Computed values

compound, space group, method, formation energy from the elements [eV atom⁻¹]
GaAlSb2, I-42d, GGA-PBEsol, -0.1